crystal & space group & method & bulk modulus [GPa] \\
\hline
Zn$_2$AgBO$_4$ & Pmn2$_1$, No. 31 & r²SCAN & 164 \\
Si8Te7Se & R3m & r²SCAN+rVV10 & 41 \\
Ga$_3$CuAs$_2$Te$_2$ & P$\bar{4}$m2, No. 115 & r²SCAN & 63 \\
PaTlO$_3$ & Pm$\bar{3}$m, No. 221 & GGA-PBEsol & 146 \\
Sn$_3$MgCa$_4$ & I4/mcm, No. 140 & r²SCAN+rVV10 & 39 \\
rhombohedral Ir$_3$Te$_8$ & - & r²SCAN & 75 \\
MgHg3Se4 & I-42m & r²SCAN+rVV10 & 52 \\
Cu2ScTe3 & C2/m & r²SCAN & 40 \\